Task: estimate the DFT (r2SCAN) result for Pd$_{4}$AgS in C2/c, #15.
Answer: average atomic basin volume of palladium from Bader analysis 16.5 Å3, average atomic basin volume of silver from Bader analysis 16.6 Å3 and average atomic basin volume of sulfur from Bader analysis 13.4 Å3

Q: What does DFT (r2SCAN) give for Cu$_{3}$SbS$_{4}$ in P$\bar{4}$3m, #215?
A: The average atomic basin volume of copper from Bader analysis is 13.6 Å3, the average atomic basin volume of antimony from Bader analysis is 20.6 Å3 and the average atomic basin volume of sulfur from Bader analysis is 23.4 Å3.

Q: What does r2SCAN+U+rVV10 give for K$_{3}$MgMn$_{2}$Cl$_{9}$ in P$\bar{3}$m1, #164?
A: The average atomic basin volume of potassium from Bader analysis is 22.5 Å3, the average atomic basin volume of magnesium from Bader analysis is 5.3 Å3, the average atomic basin volume of manganese from Bader analysis is 10.7 Å3 and the average atomic basin volume of chlorine from Bader analysis is 30.6 Å3.

Q: What does DFT (r2SCAN) give for Zr$_{2}$VNi in P4/mmm, #123?
A: The average atomic basin volume of zirconium from Bader analysis is 16.3 Å3, the average atomic basin volume of vanadium from Bader analysis is 18.6 Å3 and the average atomic basin volume of nickel from Bader analysis is 19.4 Å3.

Q: What does DFT (r2SCAN) give for Ag$_{7}$TaS$_{6}$ in Cm, #8?
A: The average atomic basin volume of silver from Bader analysis is 19.7 Å3, the average atomic basin volume of tantalum from Bader analysis is 13.7 Å3 and the average atomic basin volume of sulfur from Bader analysis is 24.5 Å3.

Q: What does DFT (r2SCAN) give for CuAuZnAl in F$\bar{4}$3m, #216?
A: The average atomic basin volume of copper from Bader analysis is 14.2 Å3, the average atomic basin volume of gold from Bader analysis is 24.0 Å3, the average atomic basin volume of zinc from Bader analysis is 11.7 Å3 and the average atomic basin volume of aluminum from Bader analysis is 7.4 Å3.

Q: What does DFT (r2SCAN) give for Ag$_{3}$F$_{5}$ in C2/m, #12?
A: The average atomic basin volume of silver from Bader analysis is 17.3 Å3 and the average atomic basin volume of fluorine from Bader analysis is 13.5 Å3.

Task: estimate the DFT (r2SCAN) result for Ru2Sn13 in P-1.
Answer: average atomic basin volume of ruthenium from Bader analysis 20.6 Å3 and average atomic basin volume of tin from Bader analysis 26.3 Å3

Q: What does r2SCAN+rVV10 give for RbNpS$_{2}$ in P6$_{3}$/mmc, #194?
A: The average atomic basin volume of rubidium from Bader analysis is 27.9 Å3, the average atomic basin volume of neptunium from Bader analysis is 21.4 Å3 and the average atomic basin volume of sulfur from Bader analysis is 32.5 Å3.

Task: estimate the DFT (r2SCAN) result for Fe$_{2}$Pd$_{5}$Au$_{5}$ in C2/m, #12.
Answer: average atomic basin volume of iron from Bader analysis 10.8 Å3, average atomic basin volume of palladium from Bader analysis 15.5 Å3 and average atomic basin volume of gold from Bader analysis 17.7 Å3

Q: What does DFT (r2SCAN) give for Ra$_{2}$YbB$_{6}$O$_{12}$ in R$\bar{3}$, #148?
A: The average atomic basin volume of radium from Bader analysis is 28.2 Å3, the average atomic basin volume of ytterbium from Bader analysis is 14.8 Å3, the average atomic basin volume of boron from Bader analysis is 1.6 Å3 and the average atomic basin volume of oxygen from Bader analysis is 16.0 Å3.

Task: estimate the r2SCAN+rVV10 result for Nb2CS2 in R-3m.
Answer: average atomic basin volume of niobium from Bader analysis 11.4 Å3, average atomic basin volume of carbon from Bader analysis 12.0 Å3 and average atomic basin volume of sulfur from Bader analysis 22.6 Å3

Q: What does DFT (r2SCAN) give for Cu2RuGa in P4/mmm?
A: The average atomic basin volume of copper from Bader analysis is 11.5 Å3, the average atomic basin volume of ruthenium from Bader analysis is 16.0 Å3 and the average atomic basin volume of gallium from Bader analysis is 11.9 Å3.

Q: What does DFT (r2SCAN) give for Sc$_{2}$RuGaC in P4/mmm, #123?
A: The average atomic basin volume of scandium from Bader analysis is 10.8 Å3, the average atomic basin volume of ruthenium from Bader analysis is 20.9 Å3, the average atomic basin volume of gallium from Bader analysis is 24.8 Å3 and the average atomic basin volume of carbon from Bader analysis is 11.8 Å3.

Q: What does DFT (r2SCAN) give for spinel CuAl$_{5}$S$_{8}$?
A: The average atomic basin volume of copper from Bader analysis is 13.9 Å3, the average atomic basin volume of aluminum from Bader analysis is 4.8 Å3 and the average atomic basin volume of sulfur from Bader analysis is 26.1 Å3.

Q: What does DFT (r2SCAN) give for Zr$_{4}$N in Pm$\bar{3}$m, #221?
A: The average atomic basin volume of zirconium from Bader analysis is 20.6 Å3 and the average atomic basin volume of nitrogen from Bader analysis is 12.6 Å3.

Q: What does DFT (r2SCAN) give for CaAl$_{2}$Se$_{2}$S$_{2}$ in Cccm, #66?
A: The average atomic basin volume of calcium from Bader analysis is 14.9 Å3, the average atomic basin volume of aluminum from Bader analysis is 5.5 Å3, the average atomic basin volume of selenium from Bader analysis is 36.4 Å3 and the average atomic basin volume of sulfur from Bader analysis is 32.8 Å3.

Q: What does DFT (r2SCAN) give for Zr$_{2}$Ni$_{5}$Ir in Pbam, #55?
A: The average atomic basin volume of zirconium from Bader analysis is 11.8 Å3, the average atomic basin volume of nickel from Bader analysis is 12.8 Å3 and the average atomic basin volume of iridium from Bader analysis is 18.8 Å3.

Q: What does DFT (r2SCAN) give for Ag$_{2}$CdIn$_{2}$ in C2/m, #12?
A: The average atomic basin volume of silver from Bader analysis is 20.3 Å3, the average atomic basin volume of cadmium from Bader analysis is 21.0 Å3 and the average atomic basin volume of indium from Bader analysis is 24.1 Å3.

Task: estimate the r2SCAN+rVV10 result for Rb$_{2}$NbSe$_{3}$ in P$\bar{1}$, #2.
Answer: average atomic basin volume of rubidium from Bader analysis 29.8 Å3, average atomic basin volume of niobium from Bader analysis 17.0 Å3 and average atomic basin volume of selenium from Bader analysis 43.8 Å3

Task: estimate the DFT (r2SCAN) result for Y5Re2O12 in C2/m.
Answer: average atomic basin volume of yttrium from Bader analysis 12.5 Å3, average atomic basin volume of rhenium from Bader analysis 10.2 Å3 and average atomic basin volume of oxygen from Bader analysis 13.8 Å3

Q: What does DFT (r2SCAN) give for Gd$_{2}$Re$_{3}$B$_{6}$ in C2/c, #15?
A: The average atomic basin volume of gadolinium from Bader analysis is 15.3 Å3, the average atomic basin volume of rhenium from Bader analysis is 16.0 Å3 and the average atomic basin volume of boron from Bader analysis is 9.0 Å3.

Task: estimate the r2SCAN+rVV10 result for MgAu2F8 in C2/m.
Answer: average atomic basin volume of magnesium from Bader analysis 4.7 Å3, average atomic basin volume of gold from Bader analysis 16.1 Å3 and average atomic basin volume of fluorine from Bader analysis 13.8 Å3

Task: estimate the r2SCAN+rVV10 result for CaBi$_{5}$ in Cmmm, #65.
Answer: average atomic basin volume of calcium from Bader analysis 15.4 Å3 and average atomic basin volume of bismuth from Bader analysis 33.9 Å3